Within r2SCAN+rVV10, B2H6 over a complete fcc-hollow H adlayer on Ru(0001) (coverage 0.99 per nm², intact) is found to have a deformation energy of the surface of 0.00 eV, a deformation energy of the adsorbate of 0.00 eV, an interaction energy of the deformed adsorbate and surface of -0.25 eV and a nonlocal dispersion term of the adsorption energy of -0.19 eV.